Relaxed structures from a DFT study of Co on Al's site at the threading edge (a-type) dislocation in AlN (P63mc)

They can include metastable forms and reference structures, such as a clean host or a free molecule. Learned potentials proposed many of the starting structures, and made any amorphous part.

The defect in the perfect supercell (Al335CoN336, charge -1, net moment 3 μB), relaxed in r2SCAN:
672
Lattice="17.088 -18.8346 0 20.1949 18.8346 0 0 0 9.9566" pbc="T T T"
N 15.531 -14.343 1.879
N 18.645 -14.343 1.879
N 21.753 -14.347 1.88
N 10.871 -11.658 1.883
N 13.976 -11.654 1.882
N 17.088 -11.655 1.879
N 20.2 -11.653 1.883
N 23.305 -11.657 1.884
N 9.319 -8.968 1.885
N 12.425 -8.966 1.884
N 15.534 -8.966 1.883
N 18.642 -8.966 1.883
N 21.751 -8.965 1.884
N 24.857 -8.967 1.885
N 7.767 -6.279 1.884
N 10.873 -6.277 1.885
N 13.981 -6.277 1.885
N 17.088 -6.277 1.885
N 20.195 -6.276 1.885
N 23.303 -6.277 1.885
N 26.409 -6.278 1.885
N 29.515 -6.279 1.885
N 6.215 -3.589 1.883
N 9.321 -3.587 1.884
N 12.428 -3.587 1.885
N 15.535 -3.587 1.886
N 18.641 -3.587 1.886
N 21.748 -3.587 1.886
N 24.855 -3.587 1.886
N 27.961 -3.588 1.885
N 31.067 -3.59 1.883
N 1.558 -0.904 1.879
N 4.664 -0.899 1.879
N 7.77 -0.897 1.883
N 10.876 -0.897 1.885
N 13.982 -0.897 1.886
N 17.088 -0.897 1.886
N 20.195 -0.897 1.886
N 23.301 -0.897 1.886
N 26.407 -0.897 1.885
N 29.513 -0.898 1.883
N 32.618 -0.899 1.879
N 35.725 -0.904 1.879
N 3.115 1.794 1.879
N 6.221 1.795 1.883
N 9.325 1.794 1.884
N 12.43 1.794 1.886
N 15.535 1.794 1.886
N 18.641 1.793 1.887
N 21.747 1.793 1.886
N 24.853 1.794 1.886
N 27.958 1.794 1.884
N 31.061 1.795 1.883
N 34.167 1.793 1.879
N 7.771 4.486 1.884
N 10.876 4.485 1.885
N 13.982 4.484 1.886
N 17.088 4.484 1.886
N 20.194 4.484 1.886
N 23.3 4.484 1.886
N 26.406 4.484 1.885
N 29.512 4.486 1.883
N 32.618 4.487 1.88
N 9.323 7.176 1.885
N 12.429 7.175 1.886
N 15.535 7.174 1.886
N 18.641 7.173 1.886
N 21.748 7.173 1.886
N 24.854 7.174 1.885
N 27.96 7.175 1.885
N 10.875 9.866 1.885
N 13.981 9.864 1.885
N 17.088 9.863 1.885
N 20.194 9.863 1.885
N 23.301 9.863 1.885
N 26.408 9.864 1.885
N 15.533 12.552 1.884
N 18.641 12.552 1.884
N 21.748 12.552 1.883
N 24.856 12.553 1.884
N 17.085 15.24 1.883
N 20.195 15.242 1.88
N 23.304 15.24 1.882
N 17.088 -17.041 2.009
Al 13.987 -15.25 2.462
Al 17.088 -15.254 2.468
Al 20.189 -15.25 2.462
Al 12.429 -12.558 2.47
Al 15.534 -12.559 2.466
Al 18.641 -12.559 2.466
Al 21.747 -12.558 2.471
Al 10.874 -9.866 2.473
Al 13.98 -9.866 2.472
Al 17.088 -9.869 2.471
Al 20.195 -9.866 2.473
Al 23.302 -9.866 2.473
Al 26.409 -9.866 2.474
Al 9.32 -7.175 2.474
Al 12.427 -7.175 2.474
Al 15.534 -7.177 2.474
Al 18.641 -7.177 2.474
Al 21.749 -7.175 2.474
Al 24.856 -7.175 2.475
Al 27.963 -7.175 2.475
Al 4.659 -4.484 2.472
Al 7.766 -4.484 2.473
Al 10.873 -4.484 2.474
Al 13.98 -4.485 2.475
Al 17.088 -4.486 2.475
Al 20.195 -4.485 2.475
Al 23.302 -4.484 2.475
Al 26.41 -4.484 2.475
Al 29.517 -4.484 2.474
Al 3.104 -1.792 2.466
Al 6.211 -1.792 2.471
Al 9.319 -1.793 2.473
Al 12.427 -1.794 2.475
Al 15.534 -1.795 2.475
Al 18.641 -1.794 2.475
Al 21.748 -1.794 2.475
Al 24.856 -1.794 2.475
Al 27.964 -1.793 2.474
Al 31.072 -1.792 2.471
Al 34.178 -1.792 2.466
Al 1.547 0.9 2.468
Al 4.658 0.898 2.466
Al 7.766 0.897 2.473
Al 10.874 0.897 2.474
Al 13.981 0.897 2.475
Al 17.088 0.896 2.476
Al 20.195 0.896 2.476
Al 23.302 0.897 2.475
Al 26.409 0.897 2.474
Al 29.516 0.898 2.473
Al 32.625 0.898 2.466
Al 35.735 0.9 2.468
Al 6.211 3.587 2.471
Al 9.32 3.587 2.474
Al 12.427 3.587 2.475
Al 15.534 3.587 2.476
Al 18.641 3.587 2.476
Al 21.748 3.587 2.476
Al 24.856 3.588 2.475
Al 27.963 3.588 2.473
Al 31.072 3.587 2.47
Al 7.766 6.278 2.473
Al 10.874 6.278 2.475
Al 13.981 6.278 2.475
Al 17.088 6.278 2.475
Al 20.195 6.278 2.475
Al 23.302 6.278 2.475
Al 26.409 6.278 2.474
Al 29.516 6.278 2.473
Al 12.427 8.969 2.475
Al 15.535 8.969 2.475
Al 18.642 8.969 2.475
Al 21.748 8.969 2.474
Al 24.855 8.969 2.474
Al 27.962 8.968 2.474
Al 13.981 11.659 2.474
Al 17.088 11.66 2.474
Al 20.195 11.66 2.473
Al 23.301 11.66 2.473
Al 26.408 11.659 2.474
Al 15.535 14.35 2.473
Al 18.642 14.352 2.47
Al 21.747 14.352 2.47
Al 20.195 17.047 2.462
N 13.977 -15.245 4.362
N 17.088 -15.229 4.377
N 20.199 -15.245 4.362
N 12.425 -12.554 4.37
N 21.751 -12.554 4.371
N 15.532 -12.548 4.366
N 18.644 -12.548 4.366
N 10.873 -9.864 4.373
N 13.979 -9.861 4.372
N 17.088 -9.862 4.371
N 20.197 -9.861 4.372
N 23.303 -9.864 4.373
N 26.41 -9.865 4.374
N 9.32 -7.175 4.374
N 12.427 -7.173 4.374
N 15.534 -7.173 4.373
N 18.642 -7.173 4.374
N 21.749 -7.173 4.374
N 24.856 -7.174 4.375
N 27.962 -7.176 4.375
N 4.663 -4.488 4.372
N 7.768 -4.485 4.373
N 10.874 -4.484 4.374
N 13.981 -4.483 4.375
N 17.088 -4.483 4.375
N 20.195 -4.483 4.375
N 23.302 -4.483 4.375
N 26.408 -4.484 4.375
N 29.514 -4.486 4.373
N 3.112 -1.8 4.366
N 6.216 -1.795 4.371
N 9.322 -1.794 4.373
N 12.429 -1.794 4.375
N 15.535 -1.794 4.375
N 18.641 -1.793 4.375
N 21.748 -1.793 4.375
N 24.854 -1.794 4.375
N 27.96 -1.794 4.374
N 31.066 -1.795 4.372
N 34.17 -1.8 4.366
N 1.569 0.888 4.377
N 4.669 0.895 4.366
N 7.772 0.897 4.372
N 10.877 0.897 4.374
N 13.982 0.897 4.375
N 17.088 0.897 4.376
N 20.194 0.897 4.376
N 23.3 0.897 4.375
N 26.406 0.897 4.374
N 29.511 0.896 4.372
N 32.614 0.895 4.366
N 35.713 0.888 4.377
N 6.217 3.589 4.371
N 9.323 3.588 4.373
N 12.429 3.587 4.375
N 15.535 3.587 4.375
N 18.641 3.587 4.376
N 21.747 3.587 4.375
N 24.854 3.587 4.375
N 27.96 3.588 4.373
N 31.066 3.589 4.37
N 7.769 6.279 4.373
N 10.875 6.278 4.374
N 13.982 6.277 4.375
N 17.088 6.277 4.375
N 20.194 6.277 4.375
N 23.301 6.277 4.375
N 26.407 6.278 4.374
N 29.513 6.279 4.373
N 12.428 8.968 4.375
N 15.534 8.967 4.375
N 18.641 8.967 4.375
N 21.748 8.967 4.374
N 24.855 8.968 4.374
N 27.961 8.969 4.374
N 13.98 11.657 4.374
N 17.087 11.657 4.373
N 20.195 11.657 4.373
N 23.302 11.657 4.373
N 26.409 11.658 4.374
N 15.532 14.346 4.372
N 18.64 14.346 4.371
N 21.749 14.346 4.37
N 20.195 17.036 4.362
Al 17.088 -17.041 4.934
Al 21.744 -14.352 4.958
Al 15.534 -14.349 4.956
Al 18.642 -14.349 4.956
Al 10.876 -11.661 4.962
Al 13.982 -11.661 4.96
Al 17.088 -11.663 4.959
Al 20.194 -11.661 4.96
Al 23.3 -11.661 4.962
Al 9.321 -8.969 4.963
Al 12.427 -8.969 4.962
Al 15.535 -8.971 4.962
Al 18.641 -8.971 4.962
Al 21.748 -8.969 4.963
Al 24.855 -8.969 4.963
Al 7.766 -6.278 4.963
Al 10.873 -6.278 4.963
Al 13.981 -6.279 4.963
Al 17.088 -6.28 4.963
Al 20.195 -6.279 4.963
Al 23.302 -6.278 4.964
Al 26.409 -6.278 4.964
Al 29.516 -6.278 4.963
Al 6.212 -3.586 4.962
Al 9.319 -3.587 4.963
Al 12.427 -3.588 4.964
Al 15.534 -3.589 4.964
Al 18.641 -3.588 4.964
Al 21.748 -3.588 4.964
Al 24.856 -3.587 4.964
Al 27.963 -3.587 4.963
Al 31.071 -3.586 4.962
Al 1.554 -0.898 4.956
Al 4.657 -0.895 4.959
Al 7.765 -0.896 4.962
Al 10.873 -0.897 4.963
Al 13.98 -0.897 4.964
Al 17.088 -0.898 4.965
Al 20.195 -0.897 4.965
Al 23.302 -0.897 4.964
Al 26.41 -0.897 4.963
Al 29.518 -0.896 4.962
Al 32.626 -0.895 4.959
Al 35.729 -0.898 4.956
Al 3.108 1.794 4.956
Al 6.212 1.793 4.96
Al 9.32 1.794 4.963
Al 12.427 1.794 4.964
Al 15.534 1.793 4.965
Al 18.641 1.793 4.965
Al 21.748 1.793 4.965
Al 24.855 1.794 4.964
Al 27.963 1.794 4.963
Al 31.071 1.793 4.96
Al 34.175 1.794 4.956
Al 7.765 4.484 4.962
Al 10.873 4.484 4.964
Al 13.981 4.484 4.965
Al 17.088 4.484 4.965
Al 20.195 4.484 4.965
Al 23.302 4.484 4.964
Al 26.409 4.484 4.963
Al 29.518 4.484 4.962
Al 32.626 4.482 4.958
Al 9.32 7.175 4.963
Al 12.427 7.175 4.964
Al 15.534 7.175 4.964
Al 18.641 7.175 4.964
Al 21.748 7.175 4.964
Al 24.856 7.175 4.964
Al 27.963 7.175 4.963
Al 10.874 9.866 4.964
Al 13.981 9.866 4.964
Al 17.088 9.866 4.964
Al 20.195 9.867 4.963
Al 23.302 9.866 4.963
Al 26.409 9.866 4.963
Al 15.535 12.557 4.963
Al 18.642 12.558 4.962
Al 21.748 12.558 4.962
Al 24.855 12.557 4.962
Al 17.088 15.249 4.96
Al 23.301 15.249 4.96
Al 20.195 15.252 4.958
N 17.088 -17.041 6.843
N 15.523 -14.343 6.847
N 18.652 -14.343 6.847
N 1.554 -0.91 6.847
N 35.729 -0.91 6.847
N 3.118 1.8 6.847
N 34.164 1.8 6.847
N 21.754 -14.347 6.858
N 10.871 -11.657 6.861
N 13.978 -11.655 6.858
N 17.088 -11.658 6.859
N 20.198 -11.655 6.859
N 23.305 -11.657 6.861
N 9.319 -8.968 6.863
N 12.426 -8.966 6.862
N 15.534 -8.967 6.862
N 18.642 -8.967 6.862
N 21.75 -8.966 6.862
N 24.857 -8.967 6.863
N 7.767 -6.279 6.863
N 10.873 -6.277 6.863
N 13.981 -6.277 6.863
N 17.088 -6.277 6.863
N 20.195 -6.277 6.863
N 23.303 -6.277 6.864
N 26.409 -6.278 6.864
N 29.515 -6.279 6.863
N 6.215 -3.589 6.861
N 9.321 -3.587 6.863
N 12.428 -3.587 6.864
N 15.535 -3.587 6.864
N 18.641 -3.587 6.864
N 21.748 -3.587 6.864
N 24.855 -3.587 6.864
N 27.961 -3.588 6.863
N 31.068 -3.589 6.862
N 4.661 -0.897 6.859
N 7.769 -0.897 6.861
N 10.875 -0.897 6.863
N 13.982 -0.897 6.864
N 17.088 -0.897 6.865
N 20.195 -0.897 6.865
N 23.301 -0.897 6.864
N 26.407 -0.897 6.863
N 29.513 -0.897 6.862
N 32.621 -0.898 6.86
N 6.219 1.795 6.859
N 9.324 1.794 6.862
N 12.43 1.794 6.864
N 15.535 1.794 6.865
N 18.641 1.793 6.865
N 21.747 1.793 6.865
N 24.853 1.794 6.864
N 27.958 1.794 6.862
N 31.063 1.794 6.859
N 7.771 4.486 6.861
N 10.876 4.485 6.863
N 13.982 4.484 6.864
N 17.088 4.484 6.865
N 20.194 4.484 6.865
N 23.3 4.484 6.864
N 26.406 4.484 6.863
N 29.512 4.485 6.861
N 32.617 4.487 6.858
N 9.323 7.176 6.863
N 12.429 7.175 6.864
N 15.535 7.174 6.864
N 18.641 7.173 6.864
N 21.748 7.173 6.864
N 24.854 7.174 6.864
N 27.96 7.175 6.863
N 10.875 9.866 6.864
N 13.981 9.864 6.864
N 17.087 9.863 6.863
N 20.194 9.863 6.863
N 23.301 9.864 6.863
N 26.408 9.864 6.863
N 15.533 12.553 6.862
N 18.641 12.552 6.861
N 21.748 12.552 6.861
N 24.856 12.553 6.862
N 17.085 15.242 6.859
N 20.195 15.241 6.858
N 23.304 15.242 6.858
Al 13.985 -15.249 7.447
Al 20.191 -15.249 7.447
Al 12.429 -12.558 7.449
Al 21.747 -12.558 7.449
Al 6.212 3.587 7.449
Al 31.071 3.587 7.449
Al 18.642 14.352 7.449
Al 21.748 14.352 7.449
Al 20.195 17.045 7.447
Al 17.088 -15.246 7.45
Al 15.533 -12.562 7.452
Al 18.642 -12.562 7.452
Al 10.874 -9.866 7.451
Al 13.981 -9.867 7.451
Al 17.088 -9.87 7.451
Al 20.195 -9.867 7.451
Al 23.301 -9.866 7.452
Al 26.409 -9.866 7.453
Al 9.32 -7.175 7.452
Al 12.427 -7.175 7.452
Al 15.534 -7.177 7.452
Al 18.641 -7.177 7.452
Al 21.749 -7.175 7.452
Al 24.856 -7.175 7.453
Al 27.963 -7.175 7.453
Al 4.659 -4.484 7.451
Al 7.765 -4.483 7.452
Al 10.873 -4.484 7.452
Al 13.98 -4.485 7.453
Al 17.088 -4.486 7.453
Al 20.195 -4.485 7.453
Al 23.302 -4.484 7.453
Al 26.41 -4.484 7.453
Al 29.517 -4.483 7.452
Al 3.101 -1.792 7.452
Al 6.21 -1.792 7.451
Al 9.318 -1.793 7.452
Al 12.427 -1.794 7.453
Al 15.534 -1.795 7.454
Al 18.641 -1.795 7.454
Al 21.748 -1.794 7.454
Al 24.856 -1.794 7.453
Al 27.964 -1.793 7.452
Al 31.073 -1.792 7.451
Al 34.181 -1.792 7.452
Al 1.554 0.896 7.45
Al 4.656 0.901 7.452
Al 7.766 0.898 7.451
Al 10.873 0.897 7.452
Al 13.981 0.897 7.454
Al 17.088 0.896 7.454
Al 20.195 0.896 7.454
Al 23.302 0.897 7.454
Al 26.409 0.897 7.453
Al 29.517 0.898 7.451
Al 32.627 0.9 7.452
Al 35.728 0.896 7.45
Al 9.32 3.587 7.452
Al 12.427 3.587 7.453
Al 15.534 3.587 7.454
Al 18.641 3.587 7.454
Al 21.748 3.587 7.454
Al 24.856 3.587 7.453
Al 27.963 3.588 7.452
Al 7.766 6.278 7.451
Al 10.874 6.278 7.453
Al 13.981 6.278 7.454
Al 17.088 6.278 7.454
Al 20.195 6.278 7.454
Al 23.302 6.278 7.453
Al 26.409 6.278 7.452
Al 29.517 6.278 7.451
Al 12.428 8.969 7.453
Al 15.535 8.969 7.453
Al 18.641 8.969 7.453
Al 21.748 8.969 7.453
Al 24.855 8.969 7.452
Al 27.962 8.968 7.452
Al 13.981 11.66 7.452
Al 17.088 11.66 7.452
Al 20.195 11.661 7.451
Al 23.301 11.66 7.452
Al 26.408 11.659 7.452
Al 15.536 14.351 7.451
N 13.974 -15.243 9.346
N 20.202 -15.242 9.346
N 17.088 -15.132 9.305
N 12.422 -12.552 9.349
N 21.754 -12.552 9.349
N 15.521 -12.535 9.349
N 18.655 -12.535 9.349
N 17.088 -9.86 9.35
N 3.118 -1.816 9.348
N 6.218 -1.796 9.35
N 31.064 -1.797 9.35
N 34.164 -1.816 9.349
N 1.653 0.839 9.306
N 35.629 0.839 9.305
N 4.685 0.898 9.349
N 32.597 0.898 9.349
N 6.221 3.591 9.349
N 31.062 3.59 9.349
N 18.64 14.343 9.349
N 21.749 14.343 9.349
N 20.195 17.032 9.346
N 10.872 -9.863 9.351
N 13.976 -9.857 9.35
N 20.2 -9.857 9.35
N 23.305 -9.863 9.352
N 26.41 -9.865 9.352
N 9.32 -7.175 9.352
N 12.426 -7.171 9.352
N 15.534 -7.172 9.352
N 18.642 -7.172 9.352
N 21.75 -7.171 9.352
N 24.856 -7.174 9.353
N 27.962 -7.176 9.353
N 4.665 -4.493 9.35
N 7.769 -4.486 9.351
N 10.874 -4.483 9.352
N 13.981 -4.483 9.353
N 17.088 -4.483 9.353
N 20.195 -4.483 9.353
N 23.302 -4.483 9.353
N 26.408 -4.484 9.353
N 29.514 -4.486 9.352
N 9.323 -1.794 9.352
N 12.429 -1.794 9.353
N 15.535 -1.793 9.354
N 18.641 -1.793 9.354
N 21.748 -1.793 9.354
N 24.854 -1.794 9.353
N 27.959 -1.794 9.352
N 7.777 0.897 9.35
N 10.878 0.897 9.352
N 13.983 0.897 9.353
N 17.088 0.897 9.354
N 20.194 0.897 9.354
N 23.3 0.897 9.354
N 26.404 0.897 9.352
N 29.505 0.897 9.35
N 9.325 3.588 9.352
N 12.43 3.587 9.353
N 15.535 3.587 9.354
N 18.641 3.587 9.354
N 21.747 3.587 9.354
N 24.853 3.587 9.353
N 27.958 3.588 9.352
N 7.771 6.28 9.351
N 10.876 6.278 9.353
N 13.982 6.277 9.353
N 17.088 6.277 9.354
N 20.194 6.277 9.354
N 23.301 6.277 9.353
N 26.407 6.278 9.352
N 29.512 6.28 9.351
N 12.428 8.968 9.353
N 15.534 8.967 9.353
N 18.641 8.966 9.353
N 21.748 8.966 9.353
N 24.855 8.967 9.352
N 27.961 8.968 9.352
N 13.979 11.656 9.352
N 17.087 11.655 9.352
N 20.195 11.655 9.351
N 23.302 11.656 9.351
N 26.41 11.656 9.352
N 15.529 14.341 9.35
Co 17.088 -17.041 9.943
Al 21.745 -14.352 9.936
Al 15.542 -14.348 9.93
Al 18.634 -14.348 9.93
Al 10.874 -11.66 9.94
Al 13.977 -11.656 9.939
Al 17.088 -11.665 9.934
Al 20.198 -11.656 9.939
Al 23.302 -11.66 9.94
Al 9.32 -8.969 9.941
Al 12.426 -8.967 9.941
Al 15.534 -8.971 9.939
Al 18.641 -8.971 9.939
Al 21.75 -8.967 9.941
Al 24.856 -8.969 9.942
Al 7.766 -6.278 9.941
Al 10.873 -6.277 9.941
Al 13.981 -6.279 9.941
Al 17.088 -6.28 9.941
Al 20.195 -6.279 9.942
Al 23.303 -6.278 9.942
Al 26.409 -6.278 9.942
Al 29.516 -6.278 9.941
Al 6.212 -3.587 9.939
Al 9.319 -3.587 9.941
Al 12.427 -3.588 9.942
Al 15.534 -3.588 9.942
Al 18.641 -3.588 9.942
Al 21.748 -3.588 9.943
Al 24.856 -3.587 9.942
Al 27.963 -3.587 9.941
Al 31.071 -3.587 9.939
Al 1.559 -0.891 9.93
Al 4.656 -0.894 9.934
Al 7.765 -0.896 9.939
Al 10.873 -0.897 9.941
Al 13.981 -0.897 9.942
Al 17.088 -0.898 9.943
Al 20.195 -0.897 9.943
Al 23.302 -0.897 9.943
Al 26.409 -0.897 9.942
Al 29.517 -0.896 9.939
Al 32.627 -0.894 9.934
Al 35.724 -0.891 9.93
Al 3.104 1.786 9.93
Al 6.219 1.795 9.939
Al 9.322 1.794 9.941
Al 12.428 1.794 9.942
Al 15.535 1.793 9.943
Al 18.641 1.793 9.943
Al 21.748 1.793 9.943
Al 24.855 1.794 9.942
Al 27.96 1.794 9.941
Al 31.064 1.795 9.939
Al 34.178 1.786 9.93
Al 7.767 4.485 9.94
Al 10.874 4.484 9.942
Al 13.981 4.484 9.943
Al 17.088 4.484 9.943
Al 20.195 4.484 9.943
Al 23.302 4.484 9.943
Al 26.409 4.484 9.942
Al 29.516 4.485 9.94
Al 32.625 4.483 9.936
Al 9.321 7.175 9.941
Al 12.428 7.175 9.942
Al 15.534 7.175 9.943
Al 18.641 7.175 9.943
Al 21.748 7.175 9.942
Al 24.855 7.175 9.942
Al 27.962 7.175 9.941
Al 10.874 9.866 9.942
Al 13.981 9.865 9.942
Al 17.088 9.866 9.942
Al 20.195 9.866 9.942
Al 23.302 9.866 9.942
Al 26.409 9.865 9.941
Al 15.534 12.554 9.941
Al 18.642 12.556 9.94
Al 21.748 12.556 9.94
Al 24.856 12.554 9.941
Al 17.086 15.242 9.939
Al 23.303 15.242 9.939
Al 20.195 15.25 9.936
